First-principles data

With DD-PBE0, we obtain for F on O's site in amorphous InGaZnO4 (at an O site originally bonded to Ga at 1.89 Å, Ga at 1.89 Å, In at 2.20 Å) (remark: a learned potential made the glass; not checked against measurements; one site in one model) an incorporation energy of ½F2 into the O vacancy (initial charge 0, final charge +1, Fermi energy at the CBM, negative if exothermic) of -4.34 eV and an incorporation energy of ½F2 into the O vacancy (initial charge +2, final charge +1, Fermi energy at the CBM, negative if exothermic) of -4.34 eV. With RPBE, we obtain for GB diffusion of Ga in the Σ5 (210)[001] symmetric tilt GB of fcc Al (remark: the same calculation in r2SCAN missed its lab check) an excess energy of Ga on a substitutional site over the most favorable Ga configuration there of 0.00 eV, an energy of substitutional Ga paired with an Al-site vacancy, relative to the lowest-energy Ga state there of 0.39 eV and an interstitial or interstitialcy Ga defect energy, with the most stable Ga state there as zero of 0.19 eV. With CCSD(T)//ωB97X-D3(BJ), we obtain for the gas-phase dissociative ionization e⁻ + GaCl(NMe3) → GaCl⁺ + NMe3 + 2 e⁻ (remark: not checked against measurements) a thermochemical threshold at 0 K of 10.54 eV. With r²SCAN with HSE06 band edges, we obtain for Ti_Si in alpha-silicon nitride (6c site, 4-fold coordinated by nitrogen, average site–N distance 1.74 Å) (remark: this method missed its lab check) a highest stable charge q of 0.00 e.